Calculated properties

- thermal ALD of Cu on Cu(111) from Cu(P(CH3)3)Cp, then H2, doses: 10 Pa for 2 s then 100 Pa for 10 s, with 5 s purges: a mean-field microkinetic model on optB88-vdW//rev-vdW-DF2 (worse than guessing on published processes) (remark: this model missed its lab check; the precursor already loosens a ligand as it lands; the model has no sink for the precursor's carbon, so any that stays limits growth) ALD window lower temperature limit, 50–400 °C scan 125 °C